Calculated properties

At the DFT (PBEsol) level, Al1 As1 Se1 Zn1 (R3m) shows a direction-averaged hole mass mh (harmonic mean) of 0.236 m₀.
At the r2SCAN meta-GGA level, MgTaRuCu (F-43m) shows a unit cell dimension a of 6.214 angstrom, a mass per unit volume of 10.24 g/cm³ and a ⟨dNN⟩ of 2.691 angstrom.